Simulation summary

Crystal; Symmetry; Case; Method; Remark; Result
CoFeNi3; R3m; at 8 GPa; r²SCAN; -; change in volume -3.470 %
Ni3CuAl3; R3m; -; SevenNet-0 (machine-learned potential); -; volume 13.0 Å³/atom
AgNaO2; Cmcm; -; HSE06; -; theoretical smallest direct gap 2.523 eV
HfO6ScTa; P-31c; -2.25% biaxial strain in the (0001) plane; LDA; -; theoretical band gap 3.53 eV
CaCoGe2Ni; P42/mmc; -; v2-sregTM; -; magnetic moment 0.20 μB/atom
Ce2AgAuGe2; P3m1; -; r²SCAN; -; volume 23.1 Å³/atom
MgLa2SiSe6; R-3; -; vdW-DF3-opt1; doubtful: it includes the strain energy of another functional's geometry; formation energy -1.31 eV/atom
HfSe4W; P2/m; -; r²SCAN; -; density of states within about 0.2 eV of the Fermi level 0.521 states/eV per atom